Computed values

r2SCAN+rVV10 run on Fm-3m TaC(100) on Pnnm PtGe2(101) finished: separation work = 1.81 J/m², smallest cross-interface atomic separation = 2.22 Å, contact potential = -0.850 eV
r2SCAN+rVV10 run on Na2Se(110) [Fm-3m] deposited on CdTe(110) [F-43m] finished: separation work = 0.776 J/m², smallest cross-interface atomic separation = 2.71 Å, interfacial dipole shift = -1.36 eV
r2SCAN+rVV10 run on Pm-3m NbIr3(110) on F-43m ZnS(110) finished: smallest cross-interface atomic separation = 2.24 Å, interfacial dipole shift = -0.0687 eV
r2SCAN+rVV10 run on Ta(110) bonded to TiAl-terminated antiperovskite-type Ti3AlC(001) finished: ideal work of separation (W_sep) = 3.47 J/m², work of adhesion W_ad (at most 2γ_metal) = 3.47 J/m², contact angle θ = 77.7 °, film–substrate separation = 2.31 Å
r2SCAN+rVV10 run on V(110) bonded to spinel-type MgAl2O4(001) (remark: this method failed a lab check: a work of adhesion's change between two substrates) finished: ideal work of separation (W_sep) = 1.23 J/m², work of adhesion W_ad (at most 2γ_metal) = 1.23 J/m², contact angle θ = 125 °
r2SCAN+rVV10 run on HfSi(210) [Pnma] deposited on C(100) [Fd-3m] (remark: this method failed a lab check: work of separation) finished: separation work = 3.07 J/m²
r2SCAN+rVV10 run on TiW(111) [Fd-3m] [bcc (111)] deposited on CaZn2P2(0001) [P-3m1] finished: smallest cross-interface atomic separation = 2.44 Å, interfacial dipole shift = -0.905 eV
r²SCAN run on Mg4Zn4TeS7 (F-43m) finished: net magnetic moment μ = 0.00 μB/atom